Computed values

* Cs$_{2}$GeBr$_{6}$ [Fm$\bar{3}$m, #225]: hybrid DFT (HSE06) ΔH$_{f}$ -1.23 eV/atom
* Fe$_{3}$Na$_{2}$Cl$_{8}$ [R$\bar{3}$m, #166]: DFT (r2SCAN) ΔH$_{f}$ -1.41 eV/atom
* Ru$_{6}$Zr$_{5}$As$_{6}$ [Im$\bar{3}$m, #229]: DFT (PBE) ΔH$_{f}$ -0.68 eV/atom
* Co$_{3}$CdS$_{4}$ [P$\bar{4}$3m, #215]: DFT (r2SCAN) ΔH$_{f}$ -0.54 eV/atom
* Rh$_{2}$TeBr$_{5}$ [P$\bar{1}$, #2]: r2SCAN+D4 ΔH$_{f}$ -0.53 eV/atom
* Ru$_{4}$NaP$_{4}$ [P4/nmm, #129]: r2SCAN+rVV10 ΔH$_{f}$ -0.60 eV/atom
* PtZrGe [F$\bar{4}$3m, #216]: DFT (r2SCAN) ΔH$_{f}$ -1.12 eV/atom
* GdPaAs2 [P4/mmm]: DFT (r2SCAN) ΔH$_{f}$ -1.47 eV/atom
* TlHgTi$_{6}$N$_{2}$ [Fm$\bar{3}$m, #225]: DFT (r2SCAN) ΔH$_{f}$ -0.92 eV/atom
* TaI$_{3}$Br [C2/m, #12]: r2SCAN+rVV10 ΔH$_{f}$ -0.66 eV/atom
* MoTiC$_{2}$ [I4$_{1}$/amd, #141]: DFT (r2SCAN) ΔH$_{f}$ -0.50 eV/atom
* Th3Ge2 [P4/mbm]: DFT (PBE) ΔH$_{f}$ -0.69 eV/atom